First-principles data

| formula | space group | system | theory | mean atomic volume [A^3/atom] |
|---|---|---|---|---|
| VTi2ZrC4 | Pmmm | -2.4% biaxial strain in the (001) plane | PBE | 10 |
| V4TiC3 | P6_3/mmc | at 5 GPa | PBEsol | 10 |